r²SCAN gives HoIrGe2 (No. 71) an unscreened free-electron (Drude) plasma energy of 3.33 eV, a lowest of the three principal unscreened plasma energies of 2.38 eV, a lowest plasmon energy of 18.02 eV, a solar absorptance of an opaque sample of 51 %, a T_vis of a 10 nm film of 30 % and a hyperbolic bandwidth of 0.00 eV.
r²SCAN predicts that Na2AuF8 (No. 12) has an E_hull of 35 meV per atom, a crystal binding energy relative to isolated atoms of 2.84 eV/atom, a density of 4.27 g/cm³ and a spin-orbit-corrected formation energy per atom of -1.716 eV/atom.
r²SCAN+rVV10 gives Y6AlTe2 (No. 189) a net spin moment of 0.30 Bohr magnetons per atom.
r²SCAN predicts that PdAg5 (No. 71) has a nearest-neighbour spacing d(Ag–Ag) of 2.68 Å and a nearest-neighbour Pd–Ag distance of 2.77 Å.
r²SCAN+U gives Cu2AsO4 (No. 141) a reflectivity for light of wavelength 450 nm of 14 %, a reflectivity for light of wavelength 550 nm of 14 %, a reflectivity for light of wavelength 633 nm of 11 % and a reflectivity for light of wavelength 650 nm of 11 %.
r²SCAN gives ZrNiIr (P63/mmc) an unscreened plasma frequency of 4.42 eV, a r.m.s. Fermi speed of 4.61 ×10⁵ m/s, a figure of merit ρ0λ of 12.3 ×10⁻¹⁶ Ω m², a minimum unscreened plasma frequency of 4.15 eV, a max. plasma freq. of 4.90 eV and a product of resistivity and electron mean free path along the most favourable axis of 9.98 ×10⁻¹⁶ Ω m².
r²SCAN+rVV10 predicts that C13H10Br2N2O (P21212) has an effective mass of holes in the b direction of 3.3 m_0, an a-axis hole mass mh,a of 6.3 m_0 and a hole effective mass along c of 8.5 m_0.
r²SCAN predicts that NbNi6Al (P4/mmm) has a C11 of 320 GPa, a C12 of 160 GPa, a C13 of 171 GPa, a C33 of 303 GPa, a C44 of 146 GPa and a C66 of 136 GPa.
r²SCAN gives Y3Au2Zn3 (No. 63) an interband ε2 at 3 eV of 6.9 and an interband ε2 at 5 eV of 7.1.
r²SCAN predicts that KPmO2 (R-3m) has a nearest-neighbour Pm–O distance of 2.39 Å and a nearest-neighbour K–O distance of 2.83 Å.
r²SCAN gives CuZnP4O12 (No. 15) a net spin moment of 0.00 Bohr magnetons per atom.
HSE gives PtIrO4 (No. 109) a highest Ir on-site moment magnitude within atom-centered spheres of 0.42 μ_B and a highest O on-site moment magnitude within atom-centered spheres of 0.13 μ_B.
r²SCAN+rVV10 predicts that Y4PTe3 (No. 139) has a V/N of 27.5 A^3/atom.
r²SCAN gives Ti2SnS4 (No. 12) an ε1 at 633 nm of 4.3 and an Im(ε) at 633 nm of 10.
r²SCAN predicts that ScTaCoRu (F-43m) has a reflectivity for light of wavelength 450 nm of 52 %, a reflectivity for light of wavelength 550 nm of 51 %, a reflectivity for light of wavelength 633 nm of 50 % and a reflectivity for light of wavelength 650 nm of 50 %.
r²SCAN gives Y8IrAg2 (No. 12) a net spin moment of 0.08 Bohr magnetons per atom.
r²SCAN gives Tl2PbRuF8 (P2/m) a maximum integrated spin magnetization within an atomic sphere of 1.13 μ_B.
r²SCAN gives SrVNiAs2 (No. 119) a C11 of 140 GPa, a C12 of 38.9 GPa, a C13 of 51.4 GPa, a C33 of 84.6 GPa, a C44 of 25.0 GPa and a C66 of 46.7 GPa.
r²SCAN+rVV10 predicts that La4SbAs2P (P2/m) has a mean atoms-in-molecules (AIM) basin volume for La of 23.3 Å^3, a mean atoms-in-molecules (AIM) basin volume for Sb of 41.5 Å^3, a mean atoms-in-molecules (AIM) basin volume for As of 36.3 Å^3 and a mean atoms-in-molecules (AIM) basin volume for P of 35.4 Å^3.
r²SCAN predicts that Ba2AuZn3Ga4 (P-4m2) has a mean net atomic charge of Ba from Bader analysis of 1.24 e, a mean net atomic charge of Au from Bader analysis of -0.97 e, a mean net atomic charge of Zn from Bader analysis of -0.23 e and a mean net atomic charge of Ga from Bader analysis of -0.21 e.
r²SCAN+rVV10 shifted to the HSE06 gap predicts that K2BiSbS4 (No. 10) has a RI (long-wavelength limit) of 2.82, an ε∞ of 7.93, a n(589 nm) of 3.21, a long-wavelength birefringence of 0.282, a Δn(589 nm) of 0.375 and a direct optical absorption onset E_onset at 1 μm⁻¹ of 2.34 eV.
r²SCAN gives MgCuGa2 (No. 63) a C44 of 63.7 GPa, a C55 of 55.9 GPa and a C66 of 25.6 GPa.
r²SCAN gives Rb2SrV4O12 (P4/nbm) a V/N of 17.7 A^3/atom.
r²SCAN+rVV10 predicts that C17H9ClN2O2 (No. 2) has a mean atoms-in-molecules (AIM) basin volume for C of 9.8 Å^3, a mean atoms-in-molecules (AIM) basin volume for H of 6.1 Å^3, a mean atoms-in-molecules (AIM) basin volume for O of 18.9 Å^3, a mean atoms-in-molecules (AIM) basin volume for N of 13.4 Å^3 and a mean atoms-in-molecules (AIM) basin volume for Cl of 29.8 Å^3.